DFT results

Task: estimate the r2SCAN+rVV10 result for Ir_1 on Ru(10$\bar{1}$0) (remark: this method missed its lab check on metal adatoms; the slab's magnetism may be an artefact).
Answer: adsorption energy from the free atom (negative if bound) -6.755 eV